formula, case, functional, remark, result
bcc W(110) / 4 atomic planes of hcp Ti(0001) / fcc Cu(111) junction, "bottom layer first, near-coincidence cell with 10, 9 and 12 surface unit cells, strain no more than 2.2%, twist angles between neighbouring crystals' close-packed directions θ1 = 0°, θ2 = 29°", RPBE, the same calculation in r2SCAN missed its lab check; an idealized interface, work of adhesion (between the lower W and the Ti) 4.46 J/m²; adhesion energy of the Ti/upper Cu interface 2.70 J/m2
hcp Ru(0001) / RuAl(110) (CsCl type) junction, "layers bottom-up, 10:5 surface cells, max. strain 2.5%, close-packed directions parallel", RPBE, the same calculation in r2SCAN missed its lab check; an idealized interface, "Ru/RuAl work of adhesion, Ru lower and RuAl upper 3.90 J/m2"
the MnP-type NiSi(010) / CsCl-type NiAl(110) junction, "listed from the bottom up, matched at 3:8 surface cells, strained by up to 2.8%, each crystal's close-packed rows turned from the last one's by 6°", RPBE, the same calculation in r2SCAN missed its lab check; an idealized interface; a lower structure may exist, work of adhesion between NiSi (bottom) and NiAl (top) 2.05 J/m2
fcc Cu(111) / 7 atomic planes of N-terminated rock-salt TiN(111) / hcp Ru(0001) junction, "bottom layer first, near-coincidence cell with 13, 9 and 12 surface unit cells, strain no more than 2.5%, twist angles between neighbouring crystals' close-packed directions θ1 = 14°, θ2 = 30°", PBEsol, the same calculation in r2SCAN missed its lab check; an idealized interface, work of adhesion Wad between the bottom Cu layer and the TiN 2.18 J/m2; work of adhesion between the TiN and the upper Ru 3.34 J/m2